Simulation summary

| Crystal | Space group | Case | Method | Result |
|---|---|---|---|---|
| Pb2BO3Br | P321 | - | DFT (PBEsol) | lowest ω_opt(Γ) (< 0 if imaginary) 62.12 1/cm; average ε∞ 4.475; directionally averaged long-wavelength refractive index 2.115; Δn (ne − no) -0.006 |
| Hf₂MnPt₉ | #123 | spins alternating (110) planes | mBEEF | net magnetization 0.00 μB/atom |